η-MgZn$_{2}$ (#194), after r2SCAN structural relaxation by r²SCAN + Boltzmann transport with a constant mean free path (remark: this method missed its lab check; the bands' parts of the mean Hall coefficient nearly cancel, so unequal scattering could change even its sign) → apparent carrier concentration from the magnitude of the mean Hall coefficient at 295 K 1.69 ×10²² cm⁻³, Hall mobility μ$_{H}$ at 295 K per nanometer of mean free path 2.30 cm² V⁻¹ s⁻¹
diamond cubic Si (Fd-3m), interstitial N next to interstitial N, charge 0, C2h symmetry, local vibrational mode: the 8th highest of 8, mostly of atoms other than the defect's N and N by r2SCAN → greater of the fractional contributions to the mode kinetic energy from the 2 Si neighbours 1.73 Å away from the N of the defect 0.18, kinetic energy fraction of the mode localized on the smaller contributor of the 2 Si neighbors at 1.73 Å from the defect N 0.17, mode kinetic energy fraction on the top contributor of 4 nearby Si atoms 0.10, fraction of the mode's kinetic energy on a nearby Si atom (2nd largest contribution among 4 such atoms) 0.10, mode kinetic energy fraction on the 3rd-largest contributor of 4 nearby Si atoms 0.10, fraction of the mode's kinetic energy on a nearby Si atom (4th largest contribution among 4 such atoms) 0.09
the reaction SiF2I* → SiFI* + F* on Si-terminated CoSi2(111) by RPBE//rev-vdW-DF2 (remark: not checked against measurements) → reaction energy with each species adsorbed separately 0.32 eV
gas-phase reaction SiHBr3 → SiBr2 + HBr by ωB97M(2)//PBE0-D3(BJ) (remark: not checked against measurements) → reaction enthalpy Δ$_{r}$H at T = 298 K 215.9 kJ/mol
β-Si$_{3}$N$_{4}$(0001) terminated with 6.0 NH$_{2}$ and 6.0 NH groups per nm², reaction N-H* + SiMe3(NEt2) → N-SiMe3* + HNEt2 (first ligand exchange), in-plane supercell area 1.50 nm² by ωB97M-V//r²SCAN+rVV10 (remark: not checked against measurements; the by-product is still bonded) → reaction energy to the adsorbed product state, referenced to the separated reactants, before desorption 0.99 eV
a-In–Ga–Zn–O with cation ratio In:Ga:Zn = 3:1:2, O atom (bonded to 2 In and 2 Zn at 1.91 to 2.37 Å), no defects, quench #2 by HSE06 on r²SCAN geometries (remark: such values missed their lab check; a learned potential made the glass) → ¹⁷O quadrupole coupling C_Q (eQV_zz/h) -2.55 MHz
inward diffusion of O at the Pd(100) surface, 1.6 O atoms/nm², from its most stable site on the surface to that up to 2.15 Å deep by RPBE + harmonic transition-state theory on rescaled rev-vdW-DF2 geometries and vibrations → log10 k (k in s⁻¹) at 200 °C -0.4, log10 k (k in s⁻¹) at 300 °C 1.8, log10 k (k in s⁻¹) at 400 °C 3.4
Mo(110) (clean surface), Mo atom (bonded to 5 Cl, and to 2 Mo of the surface) of intact adsorbed MoCl5, adsorbate coverage of 0.89 per nm² by PBEsol ΔSCF on r²SCAN+rVV10 geometries (remark: its lab check passed, but had no case like this; may be in another magnetic state; at best metastable, as a reacted form is lower; less sure for a transition metal in a compound) → Mo 3d5/2 BE (vs. E$_{F}$, one-point calibration to experiment) 228.01 eV, Mo 3d5/2 core-level shift with respect to the substrate line 0.11 eV